Computed values

polar Pca2_1 HfO$_2$(001) slab between the (110) faces of two molybdenum electrodes shorted together, 8 cation planes thick, bcc Mo strained to fit the film, abrupt single-domain model, polarization counted from cubic fluorite, with 1/2 O added and 1/2 H added for each outermost cation at its top interface; PBEsol on r2SCAN+rVV10 geometries (remark: not checked against measurements); difference between the polarities in the two interfaces' mean electron barrier (polarized up minus down) -0.32 eV; energy difference between the polarities (polarized up minus down) -0.04 J/m²
the aqueous cleavage of the Si-O bond of Si(CH3)2-O in the ring Si(CH3)2O(SiH2O)3 (a cluster model of a low-k organosilicate) by HF2⁻, 3 further explicit waters, etchant at 1 mol/L, associative path; PBE0-D3(BJ)/SMD//B3LYP-D4 (remark: this method missed its lab check; in ωB97M-V/SMD it lies below a neighboring minimum, so is no barrier from that side); Gibbs energy of the second transition state relative to the separated reactants (Si-O breaks and H transfer, 25 °C) 76.0 kJ/mol
bixbyite Y$_2$O$_3$, interstitial H atom (H$_{\mathrm{i}}$), N↑ − N↓ equivalent to 1 μB at q = 0 and 0 μB at q = -1, higher-lying local minimum at q = 0; DD-r2SCAN (remark: one charge is never the lowest (negative U); the host also self-traps holes; such values missed their lab check); emission width at 0 K (hole capture at charge -1) 0.53 eV
aqueous-phase scission of the scandium–nitrogen bond in ScF$_2$(H$_2$O)-NHSc(OH)$_2$(H$_2$O) (a molecular model for ScN) by the OH⁻ ion, hydrolytic pathway, 1 M etchant, 3 added explicit waters; r2SCAN-D4/SMD//B3LYP-D4 (remark: this method missed its lab check; the metal has fewer neighbors than in many solids, so may react far more easily than its film; the metal may hold too few waters; ωB97M-V's barriers on metals are below measured ones; forms with a further bridge, which can be much lower, were left out); Gibbs energy barrier at 25 °C (largest rise from the reactants or any minimum reached first) 43.4 kJ/mol; log10 of the Eyring rate per bond in s⁻¹ (25 °C, 1 mol/L of etchant) 5.2
the aqueous cleavage of the Si-O bond of Si(OH)3-OAs(OH)2 (a cluster model of arsenic-doped oxide) by H3PO4 with H3O⁺, 3 further explicit waters, etchant at 1 mol/L, its parts already together, associative path; PBE0-D3(BJ)/SMD//B3LYP-D4 (remark: this method missed its lab check); Gibbs energy barrier at 25 °C (largest rise from the reactants or any minimum reached first) 52.3 kJ/mol; log10 of the Eyring rate per bond in s⁻¹ (25 °C, 1 mol/L of preassociated etchant) 3.6
SiH$_2$Cl$_2$(ads) → SiH$_2$Cl(ads) + Cl(ads) on WSi$_2$(112) (tetragonal, Si termination, O precoverage 12.9 nm⁻²), simulation cell of 1.24 nm² in the surface plane; harmonic transition-state theory on rev-vdW-DF2 (remark: this method missed its lab check on clean surfaces' barriers; the barrier may be too high, as the path starts above the reactants' lowest state; the surface itself rearranges; the layer rearranges into a higher form than its reference, and a lower one may exist; may include a further rebuilding of the surface); log10 of the reaction probability per collision from the gas (300 °C, if the layer doesn't block it) -22.8
ZB GaAs, As–H complex (As$_{\mathrm{Ga}}$–H$_{\mathrm{i}}$), charge 0, spin 1/2, about C3v symmetry, nucleus: As with 3 Ga at 2.45 to 2.46 Å and 1 As at 2.52 Å, with the most spin, mean of 3 alike; r2SCAN on HSE06 geometries (remark: this charge is never the stable one; the isotropic part lacks core polarization; in a test radical the isotropic part was over 25% off the all-electron value); isotropic ⁷⁵As hyperfine coupling a 127 MHz; axial ⁷⁵As hyperfine coupling b (A∥ = a + 2b) 62.6 MHz
formation of cyclo[CCCHCH(O)CHCH]* and H* from cyclo[CCHCHCH(O)CHCH]* on the Ir(100) facet; harmonic transition-state theory on optB88-vdW//rev-vdW-DF2 (remark: the same calculation in rev-vdW-DF2 missed its lab check on barriers); log10 of the forward rate constant in s⁻¹ (200 °C) 8.0; log10 of the forward rate constant in s⁻¹ (300 °C) 9.0; log10 of the forward rate constant in s⁻¹ (400 °C) 9.6; log10 of the backward rate constant in s⁻¹ (300 °C, per site at unit coverages) 7.7
Si$_2$H$_6$ adsorbate on the Si termination of NbSi$_2$(10$\bar{1}$2) with an existing CH$_3$ adlayer (7.8 CH$_3$ nm⁻²), simulation cell of 1.53 nm² in the surface plane; rev-vdW-DF2 (remark: the surface itself rearranges; an adsorbed state may be short-lived; it may split as it lands; may include a further rebuilding of the surface); net Bader charge on the adsorbate 0.00 e; work function change on adsorption 0.10 eV; highest harmonic wavenumber of the adsorbate 2176 cm-1
one N2 molecule on free-standing monolayer h-BN with a divacancy, chemisorbed; HSE06-D3(BJ) on r2SCAN+rVV10 geometries (remark: bonds of the sheet break open; one such state, which may not be the lowest); calculated gap between the filled and empty levels at Γ (in a periodic sheet of 70 atoms) 4.47 eV
Ag-decorated Σ13(510)/[001] STGB in bcc-Mo, sitting substitutionally on Mo positions, solute excess counted as 3.95 solute atoms per nm²; LAK + Landauer transport (remark: the same calculation in r2SCAN missed its lab check on pure metals' clean boundaries; may not be converged); specific resistance added to the clean boundary's 0.476 fΩ m²; specific resistance 1.10 fΩ m²; mean electron reflection probability 56.8 %; Landauer conductance per area 0.5162 ×10¹⁵ S/m²
one Hf atom on suspended single-layer 1H-WSe$_2$ with one O substituting for Se on the upper side, activated state for permeation through the membrane; r2SCAN+rVV10 (remark: the spin state depends on the k-mesh; the top is a crossing of two electronic states; the highest hop lies on one face, not in the crossing); Hirshfeld moment of Hf 1.45 μB; net spin moment 2 μB
non-crystalline Ga$_2$O$_3$, Ga atom (bonded to 5 O; 3.67 Å from the defect) at an O vacancy (charge 0; the missing O was bonded to 2 Ga; nearest metals Ga at 1.4 Å, Ga at 1.6 Å, Ga at 2.7 Å, Ga at 3.6 Å and Ga at 3.6 Å); HSE06 on r2SCAN geometries (remark: such values missed their lab check; a learned potential made the glass); quadrupole coupling C_Q of ⁷¹Ga 14.1 MHz
hydroxylated α-Al$_2$O$_3$(0001) (15.3 bridging OH/nm²), ordered monolayer of the silanetriol C6H7F9O3Si (O-H* + R-Si(OH)3 → O-Si(OH)2R* + H2O, R = 1H,1H,2H,2H-perfluorohexyl), 2-molecule cell, 3.41 molecules/nm²; rev-vdW-DF2 (remark: the silanes aren't cross-linked); number of gauche bonds in the tails 0 per cell; mean number of bonds to the surface 1 per molecule; mean bond length from the molecule's Si to the surface's O 1.64 Å
amorphous In-Ga-Zn oxide (In:Ga:Zn = 2:3:1), O atom (bonded to 3 In and 1 Ga; 3.60 Å from the defect) at interstitial H (charge +1; as a hydroxyl; nearest metals Ga at 2.5 Å, In at 2.7 Å, In at 2.9 Å, Zn at 3.1 Å and Ga at 3.1 Å); HSE06 on r2SCAN geometries (remark: such values missed their lab check; a learned potential made the glass); quadrupole coupling C_Q of ¹⁷O -3.55 MHz
Co [P63/mmc], (40-41) surface, unreconstructed, terrace ending in a close pair of planes, vicinal to (10-10), lowest-energy edge termination in PBEsol, whose least coordinated atom is Co with 8 neighbours; LDA on rescaled PBEsol geometries (remark: not checked against measurements); surface energy 3.06 J/m² [measured: Co (phase not stated): mean surface energy 2.282 J/m² (high temperature, printed temperature unit doubtful)]
gaseous ZnEt(iPr), name: ethyl(isopropyl)zinc; binary-encounter-Bethe (BEB) theory on G0W0 levels//ωB97X-D3(BJ) (remark: not checked against measurements); electron energy at the peak of the ionization cross section 76 eV
GeO$_2$ [P4$_2$/mnm, #136], cleavage on the (100) plane, rutile structure, cleaved between atomic layers 0.50 Å apart, both surfaces O-terminated; r²SCAN (remark: on a k-mesh that may miss the band edges); calculated band gap (at a rigid opening of 1.4 Å) 2.23 eV; calculated band gap (at a rigid opening of 1.9 Å) 2.24 eV; calculated band gap (at a rigid opening of 2.6 Å) 2.28 eV; calculated band gap (at a rigid opening of 3.6 Å) 2.32 eV
initially bare rutile TiO2(110), after replacing 1.7 O per nm² by S, lateral cell area of 1.15 nm²; r2SCAN+rVV10 (remark: sensitive to the slab's thickness); shift of the vacuum level from the unmodified surface (against the potential deep in the slab) 0.20 eV
the reaction CCHCHCHCCHCHC* → CHCHCCHCHCHC* + C* on Pt(111); rev-vdW-DF2; C-C distance in the transition state (breaking bond) 2.16 Å; magnitude of the transition state's imaginary frequency (rigid slab) 215 cm-1; net Bader charge on the adsorbate in the transition state -0.44 e; zero-point correction to the forward barrier -0.05 eV
α-GaN, Fe–In complex (Fe$_{\mathrm{Ga}}$–In$_{\mathrm{Ga}}$), charge +1, spin 2, about Cs symmetry, nucleus: Fe with 4 N at 1.89 to 1.94 Å, part of the defect and with the most spin; PBEsol on HSE06 geometries; net spin on the atom (in its Voronoi cell) 3.233 electrons
one H$_2$S molecule on free-standing graphene with a hexagonal pore made by removing one C6 ring; HSE06-D3(BJ) on r2SCAN+rVV10 geometries (remark: r2SCAN+rVV10 missed its lab check on the few such cases measured; one such state, which may not be the lowest); energy relative to the free gas (dissociated and chemisorbed) -9.72 eV
adsorbate-free cubic-phase TaN(100) with structural distortion, surface Ta atom (bonded to 5 N, and to F of the adsorbate; 0.5 Å below the adsorbate-free surface's top heavy atom) beside reacted CH3F (split into CH3 (on Ta) and F (on Ta)), adsorbate coverage of 0.65 per nm²; PBEsol ΔSCF on r2SCAN+rVV10 geometries (remark: its lab check passed, but had no case like this; the thin slab distorts; the surface is metastable, as it has a lower form; the slab is probably too thin, so it may be 0.4 eV off; other products may be lower); core-level Ta 4f7/2 binding-energy shift (relative to the substrate's own line) 0.30 eV
one S atom on suspended monolayer hexagonal BN with a tetravacancy of one B and its three bonded neighbours, in the landing configuration; r2SCAN+rVV10 (remark: bonds of the sheet break open); distance from the sheet's mid-plane 1.10 Å; Bader charge of S -1.26 e; magnetic moment in the PAW sphere of S 0.00 μB; shortest distance from the guest S to the sheet's B 1.81 Å; largest displacement of an atom of the sheet 0.58 Å; net spin moment 0.00 μB
the aqueous oxidation of the Si-Si bond of SiH2(SiH3)-SiH3 (a cluster model of silicon) by H2O2, 6 further explicit waters, etchant at 1 mol/L, multistep oxidation; ωB97M-V/C-PCM//B3LYP-D4 (remark: this method missed its lab check); Gibbs energy of the reactant complex relative to the separated reactants (25 °C) 37.2 kJ/mol; Gibbs energy of the first transition state relative to the separated reactants (Si-O forms, 25 °C) 101.5 kJ/mol; Gibbs energy of the intermediate relative to the separated reactants (with the bond whole, 25 °C) 100.0 kJ/mol; Gibbs energy of the second transition state relative to the separated reactants (Si-O forms, Si-Si breaks, O-O breaks and H transfer, 25 °C) 133.5 kJ/mol; Gibbs energy of the product complex relative to the separated reactants (25 °C) -463.9 kJ/mol
AlN:Ca,Hf (8.33 and 8.33 cat%, respectively), layered hexagonal structure with the layers fixed flat, epitaxial constraint: wurtzite-phase (0001), biaxial strain +3%, single quasirandom configuration, Al$_{40}$Ca$_4$Hf$_4$N$_{48}$; r2SCAN+rVV10; effective coordination number of N 3.9; mean bond length of N 1.932 Å
dangling bond on an In atom bonded to two P and one O, close to the interface of In-terminated InP(001) with Al$_2$O$_3$, 0.4 Å into the InP from interface 2, the lower cation-terminated (001) face of InP against Al2O3, total charge 0, reaction: In• + NH3 → In-NH2 + H; r2SCAN + transition-state theory with a kT/h prefactor (remark: one path at one site in one model; the released atom ends up bonded, not free; not checked against measurements); log10 of the zero-point-corrected reverse rate per second (at 125 °C) 4.1; log10 of the zero-point-corrected reverse rate per second (at 400 °C) 7.9
4H-SiC, B–Mg complex (B$_{\mathrm{C}}$–Mg$_{\mathrm{Si}}$), 4H polytype, charge -2, spin 1/2, on the quasi-cubic site of C and the quasi-cubic site of Si, about C3v symmetry, nucleus: Si with 4 C at 1.89 to 1.91 Å, 2.89 Å from the atom with the most spin; HSE06; net spin on the atom (in its Voronoi cell) 0.006 electrons; net s spin on the atom (in its PAW sphere) 0.002 electrons; net p spin on the atom (in its PAW sphere) -0.002 electrons; net d spin on the atom (in its PAW sphere) 0.001 electrons
amorphous HfO$_2$ with a surface OH density of 6.7 nm⁻², O atom (in C4H10AlO; bonded to C and Al, and to Hf of the surface) of the adsorbed product of the step O-H* + AlMe2(OiPr) → O-AlMe(OiPr)* + CH4, adsorbate coverage of 0.84 per nm²; HSE06 ΔSCF on r2SCAN+rVV10 geometries (remark: not checked against measurements; one small patch, and a learned potential made the glass; the product may have lower forms); core-level O 1s binding-energy shift (relative to O bonded to C and Al in gaseous AlMe2(OiPr)) -0.46 eV
amorphous indium-gallium oxide (2:1 In:Ga), O atom (of those within 4 Å) whose 1s level changes most at an O vacancy (charge +2); LAK with a full core hole on r2SCAN geometries (remark: such values missed their lab check; a learned potential made the glass; some sites aren't minima in HSE06; some sites include a lasting rearrangement of the glass); shift of the onset of the O K-edge absorption (relative to the same atom without the defect, mean over 35 sites) -0.15 eV; shift of the onset of the O K-edge absorption (relative to the same atom without the defect, lowest of 35 sites) -1.04 eV; shift of the onset of the O K-edge absorption (relative to the same atom without the defect, highest of 35 sites) 0.69 eV; scatter (1σ) of the shift of the onset of the O K-edge absorption (over 35 sites) 0.46 eV; shift of the onset of the O K-edge absorption (relative to the same atom without the defect, mean over the 11 sites where it's bonded to 2 In and 1 Ga) -0.30 eV; shift of the onset of the O K-edge absorption (relative to the same atom without the defect, mean over the 7 sites where it's bonded to 2 In and 2 Ga) -0.09 eV
amorphous Ga-Zn oxide (Ga:Zn = 5:1), Ga atom (bonded to 4 O; 3.37 Å from the defect) at an O vacancy (charge 0; the missing O was bonded to 3 Ga; nearest metals Ga at 1.5 Å, Ga at 1.7 Å, Ga at 2.4 Å, Ga at 3.1 Å and Ga at 3.4 Å); r²SCAN (remark: such values missed their lab check; a learned potential made the glass); quadrupole coupling C_Q of ⁷¹Ga -14.3 MHz; field-gradient asymmetry η 0.50
the aqueous cleavage of the Si-As bond of SiH2(OH)-AsH2 (a cluster model of arsenic-doped silicon) by F⁻ with NH4⁺, 3 further explicit waters, etchant at 1 mol/L, its parts already together, associative path; ωB97M-V/SMD//B3LYP-D4 (remark: this method missed its lab check); Gibbs energy of the reactant complex relative to the separated reactants (25 °C) 20.7 kJ/mol; Gibbs energy of the first transition state relative to the separated reactants (Si-F forms, 25 °C) 37.7 kJ/mol; Gibbs energy of the first intermediate relative to the separated reactants (adduct, 25 °C) 28.4 kJ/mol; Gibbs energy of the second transition state relative to the separated reactants (Si-As breaks, 25 °C) 34.5 kJ/mol; Gibbs energy of the second intermediate relative to the separated reactants (with the bond broken and a new group on the center, 25 °C) 20.4 kJ/mol; Gibbs energy of the third transition state relative to the separated reactants (H transfer, 25 °C) 25.2 kJ/mol